r²SCAN+SOC gives the (100) surface of FrCdP (P4/nmm) (6.7 Å film) (remark: doubtful: it includes the strain energy of another functional's geometry) an E_surf of 0.41 J/m^2. HSE gives the SnPd2Ti2(10-11) surface (R-3m) (3.7 Å slab) (remark: doubtful: it includes the strain energy of another functional's geometry) an E_surf of 1.72 J/m^2. MACE-MPA-0 (machine-learned potential) gives the (010) surface of Ba2SrAg (Pnma) (5.5 Å film) an E_surf of 0.24 J/m^2. GGA-PBEsol predicts that the Zn2CdO3(110) surface (I4/mmm) (6.7 Å slab) has an E_surf of 0.54 J/m^2. r²SCAN+D3(BJ) predicts that the Ta4CN(010) surface (C2/m) (9.3 Å slab) has an E_surf of 3.81 J/m^2. HISS+SOC gives the IrV3(110) surface (Fm-3m) (10.5 Å slab) (remark: doubtful: it includes the strain energy of another functional's geometry) an E_surf of 3.31 J/m^2. r²SCAN predicts that the Al2Ga3P3Sb2(100) surface (Imm2) (6.1 Å slab) has an E_surf of 0.78 J/m^2. r²SCAN predicts that the (110) surface of HfPd2Cu (P4/mmm) (7.1 Å film) has an E_surf of 1.52 J/m^2. PET-MAD-S 1.6 (machine-learned potential) predicts that the gamma-copper iodide(110) surface (F-43m) (10.5 Å slab) has an E_surf of 0.16 J/m^2. DFT-LDA predicts that the (11-20) surface of Sc3S2 (R-3m) (7.1 Å film) (remark: doubtful: it includes the strain energy of another functional's geometry) has an E_surf of 1.44 J/m^2. HSE predicts that the Pd5Sc4Y(101) surface (P4/mmm) (13.0 Å slab) (remark: doubtful: it includes the strain energy of another functional's geometry) has an E_surf of 1.52 J/m^2. DFT-LDA predicts that the In5N2PAs2(100) surface (Imm2) (3.9 Å slab) (remark: doubtful: it includes the strain energy of another functional's geometry) has an E_surf of 0.61 J/m^2. GGA-PBEsol predicts that the Ni6Pt5V(001) surface (Immm) (16.9 Å slab) has an E_surf of 2.25 J/m^2. r²SCAN+SOC predicts that the Pt2La2Ca(100) surface (P4/mbm) (7.9 Å slab) (remark: doubtful: it includes the strain energy of another functional's geometry) has an E_surf of 0.80 J/m^2. DFT-LDA gives the ScRbO2(110) surface (I-42d) (10.5 Å slab) (remark: doubtful: it includes the strain energy of another functional's geometry) an E_surf of 1.09 J/m^2. DFT-LDA gives the CuMgP(001) surface (P4/nmm) (6.1 Å slab) (remark: doubtful: it includes the strain energy of another functional's geometry) an E_surf of 0.92 J/m^2. SevenNet-0 (machine-learned potential) predicts that the Zn2IrSr(11-20) surface (R-3m) (10.7 Å slab) has an E_surf of 0.91 J/m^2. HSE predicts that the Sn2PdMg2(001) surface (I41/amd) (14.7 Å slab) (remark: doubtful: it includes the strain energy of another functional's geometry) has an E_surf of 0.80 J/m^2. GGA-PBEsol predicts that the ZnNiY2(110) surface (P4/mmm) (7.2 Å slab) has an E_surf of 1.24 J/m^2. EAM (force field) predicts that the Al7Ta6(10-11) surface (R-3m) (13.1 Å slab) has an E_surf of 1.50 J/m^2. SCAN+rVV10 predicts that the IrBa2O4(100) surface (I4/mmm) (10.0 Å slab) (remark: doubtful: it includes the strain energy of another functional's geometry) has an E_surf of 1.27 J/m^2. HSE gives the (100) surface of Ru2Co3 (C2/m) (3.6 Å film) (remark: doubtful: it includes the strain energy of another functional's geometry) an E_surf of 2.24 J/m^2. DFT-LDA predicts that a (010) slab of yttrium zirconate (Y2Zr2O7) (C2/m) (9.4 Å slab) (remark: doubtful: it includes the strain energy of another functional's geometry) has an E_surf of 1.41 J/m^2. MS1 gives the CdPb2S3(001) surface (Cmcm) (5.8 Å slab) (remark: doubtful: it includes the strain energy of another functional's geometry) an E_surf of 0.11 J/m^2. HSE predicts that the GaCuSr2O3S(100) surface (P4/nmm) (5.8 Å slab) (remark: doubtful: it includes the strain energy of another functional's geometry) has an E_surf of 0.94 J/m^2. DFT-LDA predicts that the Rh7Nb3(100) surface (C2/m) (20.6 Å slab) (remark: doubtful: it includes the strain energy of another functional's geometry) has an E_surf of 2.75 J/m^2. MS-PBEl gives the (11-20) surface of Mg2NiSi (P63/mmc) (6.1 Å film) (remark: doubtful: it includes the strain energy of another functional's geometry) an E_surf of 1.11 J/m^2. GGA-PBEsol gives the CuBa2P2O8(001) surface (C2/m) (13.2 Å slab) (remark: not the ground state) an E_surf of 0.33 J/m^2. r²SCAN predicts that the Mo4W2Nb3(10-10) surface (P-3m1) (15.5 Å slab) has an E_surf of 3.24 J/m^2. r²SCAN gives the Al3CuRu2(110) surface (P4/mmm) (8.6 Å slab) an E_surf of 2.05 J/m^2. SevenNet-l3i5 (machine-learned potential) predicts that a (11-20) slab of europium (Eu) (P63/mmc) (11.4 Å slab) has an E_surf of 0.23 J/m^2. PET-OMat-S (machine-learned potential) predicts that the GaAg2S3(010) surface (Cc) (6.0 Å slab) has an E_surf of 0.38 J/m^2.